compound & space group & theory & plasma frequency ω$_p$ [eV] & root mean square (RMS) electron velocity on the Fermi surface [×10⁵ m/s] & bulk resistivity × electron mean free path [×10⁻¹⁶ Ω m²] & minimum plasma energy ħω_p [eV] & max. plasma freq. [eV] & ρλ product along the best axis [×10⁻¹⁶ Ω m²] \\
\hline
trigonal Mg$_2$Rh$_3$Te & P$\bar{3}$m1, trigonal & r2SCAN & 3.45 & 3.68 & 16.9 & 3.38 & 3.57 & 16.4 \\